{"formula": "Y2CH", "sg": "R-3m", "xc": "PBEsol", "shear modulus [GPa]": 43, "modulus of elasticity [GPa]": 110}
{"formula": "ZrTeS", "sg": "P3m1", "xc": "r2SCAN+rVV10", "shear modulus [GPa]": 21, "modulus of elasticity [GPa]": 51}